crystal & symmetry & system & functional & remark & substitution energy [eV] \\
\hline
O1-NiO2 & - & point defect Se_{O}, 1 in 18 & r²SCAN+D3(BJ) & - & 1.45 \\
TaSiC2 & Cm, no. 8 & point defect Ge_{C} (site 5 of 8), 1 in 24 & GGA-PBEsol & doubtful: it relaxed to a cell whose proportions differ from the given one's by over 8% & 2.70 \\
MgZn6Se5Te2 & R3m & Au substituting for Zn (site 2 of 6), 1 in 18 & HSE & doubtful: it includes the strain energy of another functional's geometry & 1.65 \\
SrAl12 & C2/m, no. 12 & point defect Ge_{Al} (site 3 of 3), 1 in 24 & HSE & - & 0.24 \\
Ca5Ga3 & Fmmm, no. 69 & point defect Na_{Ca} (4-fold site), 1 in 20 & PET-MAD-S 1.6 (machine-learned potential) & - & 0.57 \\
MoSTe & - & point defect W_{Mo} (8-fold site) in a sheet, 1 in 12 & r²SCAN & - & 0.48 \\
LaIrPdAs2 & P4/nmm, no. 129 & point defect Sr_{La}, 1 in 8 & GGA-PBEsol & - & 1.11 \\
AgCuS & Cmcm, no. 63 & point defect Br_{S}, 1 in 8 & r²SCAN+D3(BJ)+SOC & doubtful: it includes the strain energy of another functional's geometry & 1.52 \\
InAl5PAs5 & P3m1, no. 156 & point defect Sn_{In}, 1 in 4 & MACE-MPA-0 (machine-learned potential) & - & 0.38 \\
ScMnCo2C & P2/m & Fe substituting for Co, 1 in 12 & r²SCAN & doubtful & 0.32 \\
Ta2CrRu & Fm-3m, no. 225 & point defect Cu_{Ru}, 1 in 8 & TM & doubtful: it includes the strain energy of another functional's geometry & 1.51 \\
Ag2CdSnSe4 & Pm, no. 6 & point defect Al_{Cd}, 1 in 4 & DFT-LDA & doubtful: it includes the strain energy of another functional's geometry & -1.44 \\
Ti4Pt4GeSi3 & I-42m & Pb substituting for Si (site 2 of 2), 1 in 6 & HSE & doubtful: it includes the strain energy of another functional's geometry & 1.75 \\
Ga3AlSeTe5 & Cm, no. 8 & point defect As_{Te} (site 2 of 5), 1 in 15 & r²SCAN & - & 0.67 \\
Cd4AsSe2I & I-42m, no. 121 & point defect Cl_{Se}, 1 in 8 & PET-MAD-S 1.6 (machine-learned potential) & - & 0.05 \\
2H-CuAlO2 & P63/mmc, no. 194 & point defect Zr_{Cu}, 1 in 8 & r²SCAN & - & 0.40 \\
Ag4Zn & C2/m, no. 12 & point defect Cu_{Ag}, 1 in 24 & r²SCAN & - & 0.27 \\
Ca2RuNiGe2 & P-4m2 & Ir substituting for Ru, 1 in 4 & MACE-MPA-0 (machine-learned potential) & - & -0.31 \\
Hf2ZrAl & P4/mmm, no. 123 & point defect Si_{Al}, 1 in 8 & GGA-PBEsol & - & -0.33 \\
In2Ga4P5As & P3m1, no. 156 & point defect Pb_{Ga} (site 2 of 4), 1 in 16 & optB88-vdW & doubtful: it includes the strain energy of another functional's geometry & 1.77 \\
Ga6PAs4Sb & Pmm2, no. 25 & point defect Te_{As} (site 3 of 4), 1 in 8 & MACE-MPA-0+D3(BJ) (machine-learned potential) & - & 0.26 \\
CdHg3ZnSe5 & Imm2, no. 44 & point defect Bi_{Se} (site 4 of 5), 1 in 15 & WC & doubtful: it includes the strain energy of another functional's geometry & 2.20 \\
ZrAuGe2 & C2/m, no. 12 & point defect Hg_{Au}, 1 in 8 & HSE & doubtful: it includes the strain energy of another functional's geometry & 0.47 \\
cation-ordered rock-salt Li3NbO4 & - & point defect Mn_{Li}, 1 in 12 & GGA-PBEsol & - & 3.28 \\